Compound	Symmetry	System	Method	Result	measured
Ta3WC4	C2/m	C2/m order with 46% unlike pairs	LDA	mass density 15.06 g/cc; average nearest-neighbour interatomic distance 2.173 Å; cell length a 10.79 Å; cell length b 6.245 Å; c 5.382 Å; β angle of the conventional unit cell 109.6 degrees	-
Sr2RuSnO6	P4/mcc	-	PBE	mass density 6.199 g/cc; average nearest-neighbour interatomic distance 2.138 Å; cell length a 5.679 Å; c 8.156 Å	-
NiMnP	P-62m	-	PBEsol	mass density 7.313 g/cc; average nearest-neighbour interatomic distance 2.234 Å; cell length a 5.783 Å; c 3.401 Å; ⟨d⟩ from the Ni site to its 4 NNs 2.220 Å	-
Ta2Se5	Pmm2	-	PBEsol	mass density 7.040 g/cc; average nearest-neighbour interatomic distance 2.458 Å; cell length a 4.874 Å; cell length b 9.266 Å; c 7.905 Å; average distance from the Se site to the atoms in its nearest-neighbour shell 2.529 Å	-
Ca3GeS	Pm-3m	-	r²SCAN	mass density 2.608 g/cc; average nearest-neighbour interatomic distance 2.833 Å; cell length a 5.232 Å; min. NN distance for Ca 2.616 Å	-
Ga2AlAs2P	I-4m2	-	PBE	mass density 4.237 g/cc; average nearest-neighbour interatomic distance 2.440 Å; cell length a 4.005 Å; c 16.97 Å; ⟨d⟩ from the P site to its 4 NNs 2.412 Å	-
ScInGaAlN4	P1	P1 order with 56% unlike pairs	PBE	mass density 4.937 g/cc; average nearest-neighbour interatomic distance 1.981 Å; cell length a 6.325 Å; cell length b 6.728 Å; c 8.594 Å	-
Pb3Si2C	I-4m2	-	LDA	mass density 7.642 g/cc; average nearest-neighbour interatomic distance 2.495 Å; cell length a 4.118 Å; c 17.68 Å; ⟨d⟩ from the Pb site to its 4 NNs 2.537 Å	-
A15 Nb3Si	Pm-3n	-	PBE	mass density 7.625 g/cc; average nearest-neighbour interatomic distance 2.632 Å; cell length a 5.112 Å; ⟨d⟩ from the Nb site to its 14 NNs 2.971 Å	a = 5.091 Å (A15); Nb3Si (hexagonal): density = 7.8 g/cm³
Mo3Fe3AlGe	Pm	-	PBE	mass density 8.259 g/cc; average nearest-neighbour interatomic distance 2.594 Å; cell length a 5.364 Å; cell length b 4.408 Å; c 5.417 Å; β angle of the conventional unit cell 119.4 degrees	-
Al4P3Sb	Amm2	-	r²SCAN	mass density 2.971 g/cc; average nearest-neighbour interatomic distance 2.408 Å; cell length a 3.991 Å; cell length b 7.997 Å; c 11.30 Å; ⟨d⟩ from the Al site to its 4 NNs 2.449 Å	-
K2TaNbO6	Fm-3m	-	PBE	mass density 5.702 g/cc; average nearest-neighbour interatomic distance 2.179 Å; cell length a 8.052 Å; ⟨d⟩ from the K site to its 3 NNs 2.847 Å	-
Ga5BN4As2	P3m1	-	r²SCAN	mass density 5.800 g/cc; average nearest-neighbour interatomic distance 1.943 Å; cell length a 3.335 Å; c 16.80 Å; average distance from the B site to the atoms in its nearest-neighbour shell 1.586 Å	-
As8Se3S	P3m1	-	PBE+D3(BJ)	mass density 5.745 g/cc; average nearest-neighbour interatomic distance 2.583 Å; cell length a 3.693 Å; c 21.25 Å; average distance from the As site to the atoms in its nearest-neighbour shell 2.710 Å	-
Cd4SSeTe2	P2/m	-	PBE	mass density 6.668 g/cc; average nearest-neighbour interatomic distance 2.886 Å; cell length a 7.162 Å; cell length b 4.124 Å; c 7.279 Å; β angle of the conventional unit cell 109.1 degrees	-
IrCu	R-3m	started as C2/m	PBEsol	mass density 16.38 g/cc; average nearest-neighbour interatomic distance 2.613 Å; cell length a 2.661 Å; c 12.68 Å; min. NN distance for Ir 2.613 Å	-
AlGaO3	R-3	-	PBE	mass density 5.099 g/cc; average nearest-neighbour interatomic distance 1.901 Å; cell length a 4.934 Å; c 13.41 Å; ⟨d⟩ from the Al site to its 6 NNs 1.936 Å	-
BaSr2Nb3O9	P4/mmm	-	PBEsol	mass density 6.190 g/cc; average nearest-neighbour interatomic distance 2.177 Å; cell length a 4.037 Å; c 12.11 Å; ⟨d⟩ from the Nb site to its 6 NNs 2.018 Å	-
BiCl3	P63/m	-	r²SCAN	mass density 4.961 g/cc; average nearest-neighbour interatomic distance 2.818 Å; cell length a 7.826 Å; c 3.980 Å; ⟨d⟩ from the Bi site to its 9 NNs 2.935 Å	BiCl3 (phase not stated): density = 4.75 g/cm³ (298 K)
WVO4	Cmmm	-	PBE	mass density 7.614 g/cc; average nearest-neighbour interatomic distance 1.966 Å; cell length a 6.644 Å; cell length b 6.852 Å; c 2.862 Å; ⟨d⟩ from the W site to its 6 NNs 1.998 Å	-
Ga3SbPAs	P3m1	-	PBE	mass density 4.880 g/cc; average nearest-neighbour interatomic distance 2.474 Å; cell length a 4.120 Å; c 10.11 Å; ⟨d⟩ from the Ga site to its 4 NNs 2.527 Å	-
MnZn4S5	P63mc	-	PBE	mass density 3.853 g/cc; average nearest-neighbour interatomic distance 2.364 Å; cell length a 3.866 Å; c 31.74 Å	-
TaCSi	P3212	-	r²SCAN	mass density 10.23 g/cc; average nearest-neighbour interatomic distance 2.322 Å; cell length a 4.596 Å; c 5.887 Å; ⟨d⟩ from the C site to its 10 NNs 2.531 Å	-
fcc Ir	Fm-3m	-	PBE	mass density 21.99 g/cc; average nearest-neighbour interatomic distance 2.738 Å; cell length a 3.872 Å; ⟨d⟩ from the Ir site to its 12 NNs 2.738 Å	density = 22.5 g/cm³ (cubic), a = 3.839 Å (fcc, 298 K)
Ru	Fm-3m	-	PBE	mass density 12.17 g/cc; average nearest-neighbour interatomic distance 2.692 Å; cell length a 3.807 Å; min. NN distance for Ru 2.692 Å	Ru (P63/mmc): density = 12370 kg/m³ (293 K)
In2AlN2As	Pm	-	PBEsol	mass density 5.880 g/cc; average nearest-neighbour interatomic distance 2.130 Å; cell length a 6.357 Å; cell length b 3.543 Å; c 9.031 Å; β angle of the conventional unit cell 93.37 degrees	-
Ta2O5	Cmmm	-	PBE	mass density 7.418 g/cc; average nearest-neighbour interatomic distance 1.949 Å; cell length a 3.871 Å; cell length b 13.14 Å; c 3.889 Å; min. NN distance for Ta 1.915 Å	Ta2O5 (phase not stated): density = 8.24 g/cm³
cubic SrTiO3	Pm-3m	+1.6% uniaxial strain along [110]	PBEsol	mass density 5.123 g/cc; average nearest-neighbour interatomic distance 2.107 Å; shortest Ti nearest-neighbour distance 1.940 Å; maximum distance from Ti to its first-shell neighbors 1.958 Å; ⟨ε_⊥⟩ -0.389 %	unstrained SrTiO3 (Pm-3m): density = 5.13 g/cm³ (specific gravity)
MgZn3O4	Pmm2	-	PBE	mass density 4.788 g/cc; average nearest-neighbour interatomic distance 1.994 Å	-
ZrGeO4	P-4m2	-	rev-vdW-DF2	mass density 5.850 g/cc; average nearest-neighbour interatomic distance 1.960 Å; cell length a 3.455 Å; c 5.419 Å; ⟨d⟩ from the Zr site to its 4 NNs 1.991 Å	-
SnZn2O3	P3m1	-	PBE	mass density 5.665 g/cc; average nearest-neighbour interatomic distance 2.052 Å; cell length a 3.348 Å; c 17.96 Å; ⟨d⟩ from the Sn site to its 4 NNs 2.368 Å	-
LiCu	R-3m	-	PBEsol	mass density 4.773 g/cc; average nearest-neighbour interatomic distance 2.567 Å; cell length a 2.567 Å; c 12.89 Å; ⟨d⟩ from the Cu site to its 12 NNs 2.589 Å	-